Computed values

Formula & Space group & System & Theory & Smallest direct quasiparticle gap from G0W0 on top of r2SCAN [eV] & Difference between the direct and fundamental band gaps (G0W0 from r2SCAN) [eV] \\
\hline
ordered Sn$_{0.5}$Ge$_{0.5}$Te & Cm & start: r²SCAN & G₀W₀@r2SCAN & 0.69 & 0.02 \\
GeAsSe & C2/m & start: r²SCAN & G₀W₀@r2SCAN & 1.75 & 0.00 \\
ZnInGaTe$_{4}$ & I$\bar{4}$ & start: r²SCAN & G₀W₀@r2SCAN & 1.68 & 0.00 \\
LiNbO$_{2}$ & P6$_{3}$/mmc & start: r²SCAN & G₀W₀@r2SCAN & 2.43 & 0.00 \\